PBEsol ΔSCF on r2SCAN+rVV10 geometries gives a C atom (in C6H16HfN2; bonded to 3 H and C; C-C 1.53 Å) of the adsorbed product of the step O-H* + O-Hf(NEtMe)3* → (O)2Hf(NEtMe)2* + HNEtMe (earlier: Hf(NEtMe)4 binds at O-H and loses NEtMe as HNEtMe) on hydroxylated monoclinic ZrO2(001), with 7.5 bridging OH per nm² (coverage 0.93 per nm²) (remark: not checked against measurements; the product may have lower forms) a C 1s binding energy shift relative to C bonded to 3 H and one C in gas-phase Hf(NEtMe)4 of -0.74 eV. r2SCAN ΔSCF on r2SCAN+rVV10 geometries predicts that a C atom (in C8H19N2Si; bonded to 3 H and C; one of 6 alike) of reacted SiH2(NHtBu)2 (split into C8H19N2Si (on N and Si), H (on Si) and 2 × H (on N)) on clean (0001) surface of β-Si$_{3}$N$_{4}$ (adsorbate coverage of 0.67 per nm²) (remark: not checked against measurements; the surface is metastable, as it has a lower form; other products may be lower) has a core-level C 1s binding-energy shift (relative to C bonded to 3 H and C in gaseous SiH2(NHtBu)2) of -0.34 eV, an initial-state part of the C 1s shift (relative to C bonded to 3 H and C in gaseous SiH2(NHtBu)2) of 0.89 eV and a final-state (screening) part of the C 1s shift (relative to C bonded to 3 H and C in gaseous SiH2(NHtBu)2) of -1.23 eV. HSE06 ΔSCF on r2SCAN+rVV10 geometries predicts that a C atom (bonded to 3 H and C; one of 8 alike) of intact adsorbed Ti(OiPr)4 on clean α-Al$_{2}$O$_{3}$(0001) surface (adsorbate coverage of 0.73 per nm²) (remark: not checked against measurements) has a core-level C 1s binding-energy shift (relative to C bonded to 3 H and C in gaseous Ti(OiPr)4) of -0.21 eV. r2SCAN ΔSCF on r2SCAN+rVV10 geometries predicts that a C atom (bonded to O and 2 C; one of 2 alike) of intact adsorbed acetylacetone (enol) on amorphous HfO$_{2}$ with 6.7 OH groups/nm² (adsorbate coverage of 0.84 per nm²) (remark: not checked against measurements; one small patch, and a learned potential made the glass; less sure, as electrons probably drifted into a level that the hole pulls down) has a C 1s CLS relative to the C bonded to O and 2 C in gas-phase acetylacetone (Hacac), with C–O bond 1.25 Å and C–C bonds 1.43 to 1.50 Å of -0.57 eV and a final-state (screening) part of the C 1s shift (relative to C bonded to O and 2 C in gaseous Hacac, C-O 1.25 Å, C-C 1.43 to 1.50 Å) of -1.35 eV. r2SCAN ΔSCF on r2SCAN+rVV10 geometries gives a C atom (in C2H6N; bonded to 3 H and N; one of 2 alike) of reacted Ti(NMe2)4 (split into C6H18FN3Ti (with F from the slab, with no bond to the surface) and C2H6N (on Si)) on dimerized Si(100) (2×1) with a monolayer of F, one on each dimer atom (adsorbate coverage of 0.85 per nm²) (remark: not checked against measurements; other products may be lower) a core-level C 1s binding-energy shift relative to C bonded to 3 H and N in gaseous Ti(NMe2)4, a mean over 8 such atoms of 0.36 eV, an initial-state part of the C 1s shift (relative to C bonded to 3 H and N in gaseous Ti(NMe2)4, a mean over 8 such atoms) of 1.72 eV and a final-state (screening) part of the C 1s shift (relative to C bonded to 3 H and N in gaseous Ti(NMe2)4, a mean over 8 such atoms) of -1.36 eV. r2SCAN ΔSCF on r2SCAN+rVV10 geometries predicts that a C atom (in C4H9Cl2HfO; bonded to 3 H and C; one of 3 alike) of the adsorbed product of the step O-HfCl3* + tBuOH → O-HfCl2(OtBu)* + HCl (earlier: HfCl4 binds at O-H and loses Cl as HCl) on α-cristobalite SiO$_{2}$(101) surface with 4.9 single silanol groups per nm² (adsorbate coverage of 0.61 per nm²) (remark: not checked against measurements; the product may have lower forms) has a core-level C 1s binding-energy shift (relative to C bonded to 3 H and C in gaseous tBuOH) of -0.38 eV and an initial-state part of the C 1s shift (relative to C bonded to 3 H and C in gaseous tBuOH) of 0.34 eV. PBEsol ΔSCF on r2SCAN+rVV10 geometries predicts that a C atom (bonded to H and 2 C, and to W of the surface; one of 2 alike) of intact adsorbed Pt(MeCp)Me3 on pristine W(110) (adsorbate coverage of 0.88 per nm²) (remark: not checked against measurements; partly dissociated, with a bond stretched by over 18%; at best metastable, as a reacted form is lower) has a core-level C 1s binding-energy shift (relative to C bonded to H, 2 C and Pt in gaseous Pt(MeCp)Me3, C-C 1.43 Å, C-Pt 2.33 Å, after adding the adsorbate-free surface's work function) of -1.39 eV. HSE06 ΔSCF gives a C atom (bonded to 3 Si at 1.83 to 1.85 Å and 1 Al at 1.91 Å; bonded to the added Al; 4.0 Å into the 4H-SiC from the interface at the Si face (0001) of 4H-SiC) at Al on Si's site with added H (charge 0; 1.5 Å into the 4H-SiC from the interface at the Si face (0001) of 4H-SiC) in a stack of nitrogen-containing SiO$_{2}$ on the ±(0001) surfaces of 4H-SiC (remark: atoms' shifts narrowly missed their lab check; one small model of the interface) a C 1s core-level shift relative to the mean binding energy inside defect-free 4H-SiC of -0.73 eV.